{"compound": "Sn2GeSi(001) surface", "space_group": "C2/m", "system": "H-terminated 22.5 Å slab", "method": "PBE+D3", "ionization potential [eV]": 4.29}
{"compound": "β-indium monoselenide", "system": "2D sheet, 2-layer", "method": "HSE06@PBE", "ionization potential [eV]": 6.03}
{"compound": "HfO2", "system": "(100) film, about 7 Å thick", "method": "BLYP", "ionization potential [eV]": 5.59}
{"compound": "Hf3ZrS12", "system": "2D sheet", "method": "vdW-DF2", "ionization potential [eV]": 6.24}